Calculated properties

Task: estimate the DD-RSH-CAM result for Li on As's site in As2Se3 (C2/m) (on the 4i site with 6 Se neighbours at a mean 2.68 Å).
Answer: closest lithium–selenium distance, charge state 0 2.57 Å, off-centre displacement of the Li atom at charge 0 0.37 Å, closest lithium–selenium distance, charge state -2 2.61 Å and off-centre displacement of the Li atom at charge -2 0.07 Å